DFT results

formula & symmetry & system & functional & distance between the Ti-Si neighbours that the load stretches most (at 0% shear strain) [Å] & distance between the Ti-Si neighbours that the load stretches most (at 1.4% shear strain) [Å] & distance between the Ti-Si neighbours that the load stretches most (at 3.5% shear strain) [Å] & distance between the Ti-Si neighbours that the load stretches most (at 7% shear strain) [Å] & distance between the Ti-Si neighbours that the load stretches most (at 10.5% shear strain) [Å] & distance between the Ti-Si neighbours that the load stretches most (at 14% shear strain) [Å] \\
\hline
TiSi₂ & P6₂22 & C40 structure, (112̄1)[1̄21̄3̄] shear, all other stress components relaxed & r2SCAN & 2.697 & 2.708 & 2.727 & 2.764 & 2.808 & 2.859 \\